| formula | case | method | remark | result |
|---|---|---|---|---|
| monoclinic HfO₂(-111) after fluorination to a coverage of 18.3 F/nm² | one impact of a neutral 25 eV He atom, normal incidence, b(F) = 1.14 Å and b(Hf) = 1.30 Å, with F 1.0 Å above and Hf 0.5 Å below the top, Ts = 0 K | RPBE on r2SCAN geometries | not checked against measurements; the slab is thin for this impact; one trajectory, not a mean | lasting ΔE: relaxed slab with He and whatever it lost, at rest, minus pristine slab and free He 1.88 eV |
| pristine W(110) | one impact of a neutral 75 eV Ar atom, 0 K slab, normal-incidence trajectory whose line lies 0.87 Å from one W at the top and 0.84 Å from another W 2.1 Å under the top | RPBE on r2SCAN geometries | not checked against measurements; a longer run might end differently; one trajectory, not a mean | residual energy change ΔE (relaxed slab and departed species at rest minus unperturbed slab and free projectile) 3.08 eV |